{"compound": "amorphous gallium-zinc oxide (1:2 Ga:Zn)", "system": "Zn atom (bonded to 4 O; 3.54 Å from the defect) at interstitial H (charge -1; as a hydroxyl; nearest metals Ga at 2.5 Å, Zn at 2.6 Å, Zn at 2.7 Å, Zn at 2.8 Å and Ga at 2.8 Å)", "method": "HSE06 on r2SCAN geometries", "remark": "such values missed their lab check; a learned potential made the glass; metals trap two of the electrons, and in HSE06 such forms are almost never as stable as charge +1; the sign means little, as η is near 1", "⁶⁷Zn NMR quadrupolar coupling parameter C_Q [MHz]": -18.6}
{"compound": "amorphous indium gallium zinc oxide with an atomic ratio of In:Ga:Zn = 2:1:3", "system": "Zn atom (bonded to 5 O at 1.92 to 2.50 Å), quenched structure 5, no defects", "method": "r2SCAN with semicore states", "remark": "such values missed their lab check; a learned potential made the glass", "⁶⁷Zn NMR quadrupolar coupling parameter C_Q [MHz]": 12.3}
{"compound": "amorphous indium-zinc oxide (1:5 In:Zn)", "system": "Zn atom (bonded to 4 O; 3.85 Å from the defect) (the higher in coupling of 2 such) at two interstitial H from a split H2 (charge 0; as one H on metal and a hydroxyl; the metals nearest to either H are Zn at 1.6 Å, Zn at 2.4 Å, Zn at 2.5 Å, In at 2.6 Å and In at 2.7 Å)", "method": "HSE06 on r2SCAN geometries", "remark": "such values missed their lab check; a learned potential made the glass; includes a lasting rearrangement of the glass", "⁶⁷Zn NMR quadrupolar coupling parameter C_Q [MHz]": 41.4}
{"compound": "amorphous indium-zinc oxide (1:2 In:Zn)", "system": "Zn atom (bonded to 4 O; 3.42 Å from the defect) (the higher in coupling of 2 such) at an O vacancy holding one H (charge -1; as H on metal; the missing O was bonded to 4 Zn; nearest metals Zn at 1.8 Å, Zn at 1.8 Å, Zn at 2.0 Å, Zn at 2.1 Å and Zn at 2.9 Å)", "method": "HSE06 on r2SCAN geometries", "remark": "such values missed their lab check; a learned potential made the glass; it may ionize in a larger cell; metals trap two of the electrons, and in HSE06 such forms are almost never as stable as charge +1", "⁶⁷Zn NMR quadrupolar coupling parameter C_Q [MHz]": 19.2}
{"compound": "amorphous Ga-Zn oxide (Ga:Zn = 1:5)", "system": "Zn atom (bonded to 5 O; to 4 O without the defect; 2.95 Å from the defect) at an O vacancy holding two H (charge +2; as one H on metal and a hydroxyl; the missing O was bonded to 1 Ga and 3 Zn; nearest metals Ga at 1.7 Å, Zn at 2.1 Å, Zn at 2.1 Å, Zn at 2.3 Å and Zn at 3.4 Å)", "method": "DFT-r2SCAN", "remark": "such values missed their lab check; a learned potential made the glass", "⁶⁷Zn NMR quadrupolar coupling parameter C_Q [MHz]": 22.4, "electric-field-gradient (EFG) asymmetry η": 0.65}
{"compound": "amorphous gallium-zinc oxide (1:1 Ga:Zn)", "system": "Zn atom (bonded to 4 O; 2.45 Å from the defect) at interstitial H (charge -1; as a hydroxyl; nearest metals Zn at 2.5 Å, Zn at 2.6 Å, Zn at 3.0 Å, Ga at 3.0 Å and Zn at 3.2 Å)", "method": "LAK on r2SCAN geometries", "remark": "such values missed their lab check; a learned potential made the glass; metals trap two of the electrons", "⁶⁷Zn NMR quadrupolar coupling parameter C_Q [MHz]": -23.6}